Computed values

## hexagonal Sn₃Rh₉Y₃Si₂ [P-62m, no. 189], neutral tin on the silicon site, simulation box of 34 atoms
r²SCAN results
density of states within about 0.4 eV of the Fermi level: 0.276 states/eV per atom